Simulation summary

- silver ferrite in Cmcm: vdW-DF-C09 magnetic moment per atom 0.00 μ_B/atom
- WReSe4 in P-6m2, 2 GPa: HSEsol magnetic moment per atom 0.17 μ_B/atom
- FeAuNi2 in R-3m: GGA-PBEsol magnetic moment per atom 0.99 μ_B/atom
- Bi2FeAlO6 in R3, +3% uniaxial strain along [0001]: LDA+U magnetic moment per atom 0.50 μ_B/atom
- Sr2V3Ag2O10 in Fmm2: PBE+U magnetic moment per atom 0.06 μ_B/atom
- NiI2, sheet: GGA-PBE magnetic moment per atom 0.67 μ_B/atom
- cubic cobalt(II,III) oxide, 4.5 GPa: GGA-PBE magnetic moment per atom 0.00 μ_B/atom
- Co3Pd2 in I4/mmm, spins ferromagnetic: GGA-PBE magnetic moment per atom 1.19 μ_B/atom
- Mn3RuSi4 in R3, 4 GPa: GGA-PBE magnetic moment per atom 0.36 μ_B/atom
- K4CuP2 in R-3m: GGA-PBEsol magnetic moment per atom 0.14 μ_B/atom
- Mg2Mn3AlSe8 in R-3m: GGA-PBEsol magnetic moment per atom 0.85 μ_B/atom
- In2MnF4 in I4/mmm: GGA-PBEsol magnetic moment per atom 0.71 μ_B/atom
- SrFeSnBi in I4/mmm: GGA-PBE magnetic moment per atom 0.00 μ_B/atom
- cubic VFeSb, using the NbFeSb cell parameters: LDA magnetic moment per atom 0.00 μ_B/atom
- Mo4InSe8 in F-43m, uniaxial [110] strain of +3%: GGA-PBE (remark: doubtful: the cells may differ in a second way, such as a distortion that only some of them made, so their differences needn't come from the stated change) magnetic moment per atom 0.05 μ_B/atom
- LiVF6 in P2_1/c: PBE+U magnetic moment per atom 0.00 μ_B/atom